Calculations on SrSnO₃ (strontium stannate) [Imma, orthorhombic] with DFT-r2SCAN yield an optical transition energy (median) of 9.490 eV.

Calculations on Sr₂ZrTiO₆ [P4/mmm, tetragonal] with DFT-r2SCAN yield an optical transition energy (median) of 7.615 eV.

Calculations on SiCl₃ [R3̄, rhombohedral] (at 1.5 GPa) with r2SCAN+D3(BJ) yield an optical transition energy (median) of 10.20 eV.

With DFT-PBEsol, we obtain for chalcopyrite magnesium silicon arsenide (sheared by +1.5% between the [100] and [001] axes) an optical transition energy (median) of 3.857 eV, a strain energy Es of 0.675 meV per atom and a shear stress component of 0.616 GPa.

Calculations on Cs3ScF6 [Fm-3m] (on the lattice of Rb3ScF6) with DFT-r2SCAN yield an optical transition energy (median) of 13.87 eV.

Calculations on tetragonal bismuth titanate (at 7.5 GPa) with DFT-HSE06 (remark: doubtful: the result may have an error that comes from the set-up or the analysis) yield an optical transition energy (median) of 7.248 eV.

With WC, we obtain for RbLiGeF₆ [P312, trigonal] (under biaxial strain of +3% in the (112̄0) plane) an optical transition energy (median) of 15.16 eV, a strain energy Es of 2.900 meV per atom and a mean in-plane stress σ∥ (positive = tensile) of 1.200 GPa.

Calculations on PbHfO₃ (lead hafnate) [R3c, rhombohedral] with HSE06+BSE yield an optical transition energy (median) of 6.275 eV.

With DFT-r2SCAN, we obtain for AgSnTlS₃ [Cmcm, orthorhombic] (under biaxial strain of -1.6% in the (001) plane) an optical transition energy (median) of 3.590 eV, a strain energy Es of 2.312 meV per atom and a mean in-plane stress σ∥ (positive = tensile) of -0.936 GPa.

With DFT-PBEsol, we obtain for Ti₃Si₄C₇ [R3m, rhombohedral] an optical transition energy (median) of 3.666 eV.

With DFT-PBEsol, we obtain for Ba₂MgSeO₆ [Fm3̄m, cubic] ((001) biaxial strain, ε∥ = +2.4%, ε⊥ = 0) an optical transition energy (median) of 8.543 eV, a strain energy Es of 11.28 meV per atom and a mean in-plane stress σ∥ (positive = tensile) of 6.042 GPa.

Calculations on CaAgSb [Pnma, orthorhombic] (under biaxial strain of +1.5% in the (001) plane) with DFT-r2SCAN yield an optical transition energy (median) of 2.894 eV, a strain energy Es of 2.725 meV per atom and a mean in-plane stress σ∥ (positive = tensile) of 1.147 GPa.

Calculations on Y₂ZnSnO₆ [C2/m, monoclinic] (at 5 GPa) with DFT-PBEsol yield an optical transition energy (median) of 8.258 eV.

Calculations on CdGeMg₂O₄ [Pmm2, orthorhombic] with r2SCAN+rVV10 yield an optical transition energy (median) of 4.801 eV.

With DFT-r2SCAN, we obtain for NaScTe2 [R-3m] an optical transition energy (median) of 3.904 eV.

Calculations on BaCaAl₄O₈ [Pm, monoclinic] (under biaxial strain of -2.25% in the (100) plane) with DFT-PBEsol yield an optical transition energy (median) of 11.28 eV and a mean in-plane stress σ∥ (positive = tensile) of -6.996 GPa.

Calculations on SnCd₂HgS₄ [I4̄2m, tetragonal] with r2SCAN+D3(BJ) yield an optical transition energy (median) of 4.813 eV.

Calculations on MgCdSe₂ [Amm2, orthorhombic] ((100) biaxial strain, ε∥ = +1%, ε⊥ = 0) with SOGGA yield an optical transition energy (median) of 5.276 eV, a strain energy Es of 0.552 meV per atom and a mean in-plane stress σ∥ (positive = tensile) of 0.472 GPa.

With WC, we obtain for Zn₂Cd₂SSe₃ [P4̄2₁m, tetragonal] an optical transition energy (median) of 4.878 eV.

With HSE06+BSE, we obtain for MgZnC [P4₂22, tetragonal] an optical transition energy (median) of 4.420 eV.

Calculations on cinnabar-type cadmium telluride (sheared by +2.4% between the [112̄0] and [0001] axes) with DFT-PBEsol yield an optical transition energy (median) of 3.198 eV, a strain energy Es of 1.051 meV per atom and a shear stress component of 0.475 GPa.

Calculations on Rb3ReO4 [Imm2] (+2.4% uniaxial strain along [001], other dimensions held) with DFT-PBEsol yield an optical transition energy (median) of 6.597 eV, a strain energy Es of 0.892 meV per atom and a uniaxial normal stress (compression negative) of 0.677 GPa.

With DFT-PBEsol, we obtain for Sr2HfTiO6 [P4/mmm] (at 2.5 GPa) an optical transition energy (median) of 7.174 eV.

Calculations on SnTe (tin(II) telluride) [Pnma, orthorhombic] with DFT-PBEsol yield an optical transition energy (median) of 1.561 eV and a total energy with respect to the NiAs structure type of -38.09 meV per atom.

With DFT-PBEsol, we obtain for CuNbO₃ [R3̄, rhombohedral] an optical transition energy (median) of 2.401 eV.

Calculations on HfPtS₃Te [P3m1, trigonal] (under uniaxial strain of +1.5% in the [0001] direction) with rev-vdW-DF2 yield an optical transition energy (median) of 2.624 eV, a strain energy Es of 0.332 meV per atom and a uniaxial normal stress (compression negative) of 0.416 GPa.

With HSE06+BSE, we obtain for InWN₃ [Pmc2₁, orthorhombic] an optical transition energy (median) of 4.576 eV.

With SCAN, we obtain for YScO₃ (yttrium scandate) [Pnma, orthorhombic] (under uniaxial strain of +1.5% in the [100] direction) an optical transition energy (median) of 8.799 eV.

Calculations on SiH₄ (silane) [I4̄3m, cubic] with DFT (LDA) yield an optical transition energy (median) of 7.070 eV.

Calculations on FrRbK2Cl4 [P2/m] with SCAN+rVV10 yield an optical transition energy (median) of 11.10 eV.

Calculations on monoclinic copper germanium sulfide [Cc, monoclinic] with DFT-HSE06 yield an optical transition energy (median) of 4.744 eV.

With revTPSS, we obtain for Cs₅AuO₂Te [P4/mmm, tetragonal] (under uniaxial strain of -0.75% in the [001] direction) an optical transition energy (median) of 5.713 eV.